Calculated properties

gas-phase dissociative ionization e⁻ + Ni(dmamp)2 → Ni(dmamp)⁺ + dmamp + 2 e⁻, dmamp: 1-dimethylamino-2-methyl-2-propoxo by r2SCAN-D4//ωB97X-D3(BJ) (remark: not checked against measurements) → thermochemical threshold at 0 K 10.61 eV
the gas-phase dissociative electron attachment e⁻ + BMe2(SiCl3) → BMe2 + SiCl3⁻ by PBE0-D3(BJ)//ωB97X-D3(BJ) (remark: not checked against measurements) → thermochemical threshold at 0 K 0.90 eV
gas-phase electron-impact dissociative ionization e + CoClBr$_{2}$ → CoClBr⁺ + Br + 2e by ωB97M-V//ωB97X-D3(BJ) (remark: not checked against measurements) → thermochemical threshold at 0 K 11.61 eV
gas-phase dissociative electron attachment e⁻ + MgH(NHMe) → MgH⁻ + NHMe by PBE0-D3(BJ)//ωB97X-D3(BJ) (remark: not checked against measurements) → thermochemical threshold at 0 K 2.19 eV
electron-induced loss of a singly charged iodine cation from gas-phase WOI$_{2}$ leaving neutral WOI and 2 free electrons by r2SCAN-D4//ωB97X-D3(BJ) (remark: not checked against measurements; includes a large, rough spin-orbit shift) → thermochemical threshold at 0 K 13.79 eV
electron-induced loss of a singly charged iodine cation from gas-phase InBr$_{2}$I leaving neutral InBr$_{2}$ and 2 free electrons by PBE0-D3(BJ)//ωB97X-D3(BJ) (remark: not checked against measurements) → thermochemical threshold at 0 K 12.93 eV
gas-phase dissociative ionization e⁻ + GaMe(NEt2) → GaMe + NEt2⁺ (rearranged) + 2 e⁻ by PBE0-D3(BJ)//ωB97X-D3(BJ) (remark: not checked against measurements) → thermochemical threshold at 0 K 6.67 eV
gas-phase negative ion formation via e⁻ + IrCl(PF₃) → Ir(PF₃) + Cl⁻ by ωB97M-V//ωB97X-D3(BJ) (remark: not checked against measurements) → thermochemical threshold at 0 K -0.14 eV
gas-phase dissociative ionization e⁻ + GeCl2(PMe3) → GeCl2⁺ + PMe3 + 2 e⁻ by r2SCAN-D4//ωB97X-D3(BJ) (remark: not checked against measurements) → thermochemical threshold at 0 K 11.21 eV
gas-phase dissociative ionization e⁻ + ZnCl(iPr-amd) → Zn(iPr-amd) + Cl⁺ + 2 e⁻, iPr-amd: N,N'-diisopropylacetamidinato by ωB97M-V//ωB97X-D3(BJ) (remark: not checked against measurements) → thermochemical threshold at 0 K 17.72 eV
ionizing electron–RuCl₂(CO)₂ collision producing RuCl₂(CO) + CO⁺ + 2e in the gas phase by B2GP-PLYP-D3(BJ)//ωB97X-D3(BJ) (remark: not checked against measurements) → thermochemical threshold at 0 K 15.87 eV
electron attachment to an isolated Ir(OH)$_{3}$ molecule with dissociation into neutral Ir(OH)$_{2}$ and the OH⁻ anion by ωB97M-V//ωB97X-D3(BJ) (remark: not checked against measurements; a ground state's spin is unsure; spin-contaminated) → thermochemical threshold at 0 K 1.45 eV
gas-phase electron-impact dissociative ionization e + ReI$_{4}$ → ReI$_{3}$⁺ + I + 2e by PBE0-D3(BJ)//ωB97X-D3(BJ) (remark: not checked against measurements) → thermochemical threshold at 0 K 9.84 eV
the gas-phase dissociative electron attachment e⁻ + CF3CH=CF2 → CF3CCF2 + H⁻, parent molecule: 1,1,3,3,3-pentafluoropropene by ωB97M-V//ωB97X-D3(BJ) (remark: not checked against measurements) → thermochemical threshold at 0 K 4.32 eV
gas-phase negative ion formation via e⁻ + CF$_{3}$CN → CF$_{2}$CN⁻ + F, parent molecule: trifluoroacetonitrile by B2GP-PLYP-D3(BJ)//ωB97X-D3(BJ) (remark: not checked against measurements) → thermochemical threshold at 0 K 3.03 eV
gas-phase dissociative ionization e⁻ + Ta(NEt)F3 → TaF3 + NEt⁺ (rearranged) + 2 e⁻ by r2SCAN-D4//ωB97X-D3(BJ) (remark: not checked against measurements) → thermochemical threshold at 0 K 12.71 eV
gas-phase dissociative ionization e⁻ + Ge(NMe2)2 → Ge(NMe2) + NMe2⁺ + 2 e⁻ by r2SCAN-D4//ωB97X-D3(BJ) (remark: not checked against measurements; a ground state's spin is unsure; the ion is taken intact, though it has a lower isomer) → thermochemical threshold at 0 K 11.30 eV
gas-phase electron-impact dissociative ionization B(SiCl$_{3}$)Cl$_{2}$ + e⁻ → SiCl$_{3}$⁺ + BCl$_{2}$ + 2e⁻ by ωB97M-V//ωB97X-D3(BJ) (remark: not checked against measurements) → thermochemical threshold at 0 K 11.58 eV
gas-phase electron-impact dissociative ionization e + NH$_{2}$OH → HONH⁺ + H + 2e, parent molecule: hydroxylamine by ωB97M-V//ωB97X-D3(BJ) → thermochemical threshold at 0 K 13.03 eV
gas-phase dissociative electron attachment e⁻ + TiCl(OMe) → Ti(OMe)⁻ + Cl by ωB97M-V//ωB97X-D3(BJ) (remark: not checked against measurements) → thermochemical threshold at 0 K 4.50 eV
gas-phase dissociative ionization e⁻ + GeH(NMe2)2 → Ge(NMe2)2⁺ + H + 2 e⁻ by r2SCAN-D4//ωB97X-D3(BJ) (remark: not checked against measurements) → thermochemical threshold at 0 K 8.56 eV
the gas-phase dissociative electron attachment e⁻ + InCl2(dmae) → InCl2⁻ + dmae, dmae: 2-dimethylaminoethoxo by ωB97M-V//ωB97X-D3(BJ) (remark: not checked against measurements) → thermochemical threshold at 0 K 0.71 eV
gas-phase ion-pair formation e⁻ + BHMe → BMe⁺ + H⁻ + e⁻ by PBE0-D3(BJ)//ωB97X-D3(BJ) (remark: not checked against measurements) → thermochemical threshold at 0 K 11.26 eV
electron-induced ion-pair dissociation of gaseous Co(SiH$_{3}$)(CO)$_{4}$ into CO⁺ and Co(SiH$_{3}$)(CO)$_{3}$⁻ by B2GP-PLYP-D3(BJ)//ωB97X-D3(BJ) (remark: not checked against measurements; the double hybrid and the other functionals disagree; spin-contaminated) → thermochemical threshold at 0 K 15.46 eV
gas-phase dissociative electron attachment e⁻ + SnMe3(iPr) → SnMe2(iPr) + CH3⁻ by PBE0-D3(BJ)//ωB97X-D3(BJ) (remark: not checked against measurements) → thermochemical threshold at 0 K 2.95 eV
gas-phase dissociative ionization e⁻ + BH(NMe3) → BH⁺ + NMe3 + 2 e⁻ by PBE0-D3(BJ)//ωB97X-D3(BJ) (remark: not checked against measurements; a ground state's spin is unsure) → thermochemical threshold at 0 K 10.73 eV
electron attachment to an isolated WF$_{4}$(NH$_{2}$) molecule with dissociation into neutral WF$_{4}$ and the NH$_{2}$⁻ anion by B2GP-PLYP-D3(BJ)//ωB97X-D3(BJ) (remark: not checked against measurements) → thermochemical threshold at 0 K 3.01 eV
the gas-phase ion-pair formation e⁻ + BMe(NH2)2 → B(NH2)2⁺ + CH3⁻ + e⁻ by r2SCAN-D4//ωB97X-D3(BJ) (remark: not checked against measurements) → thermochemical threshold at 0 K 10.19 eV
the gas-phase dissociative ionization e⁻ + Y(OMe)2 → Y(OMe)⁺ + OCH3 + 2 e⁻ by ωB97M-V//ωB97X-D3(BJ) (remark: not checked against measurements) → thermochemical threshold at 0 K 10.31 eV
gas-phase ion-pair dissociation e⁻ + GeF$_{4}$(NH$_{3}$) → GeF$_{3}$(NH$_{3}$)⁺ + F⁻ + e⁻ by ωB97M-V//ωB97X-D3(BJ) (remark: not checked against measurements) → thermochemical threshold at 0 K 8.95 eV
the gas-phase dissociative electron attachment e⁻ + Ru(CO)(CNMe) → Ru(CO) + CNMe⁻ (as loosely held pieces), CNMe: methyl isocyanide by B2GP-PLYP-D3(BJ)//ωB97X-D3(BJ) (remark: not checked against measurements; a ground state's spin is unsure) → thermochemical threshold at 0 K 2.34 eV
gas-phase dissociative electron attachment e⁻ + GaMe2(nPr) → GaMe(nPr)⁻ + CH3 by r2SCAN-D4//ωB97X-D3(BJ) (remark: not checked against measurements) → thermochemical threshold at 0 K 2.03 eV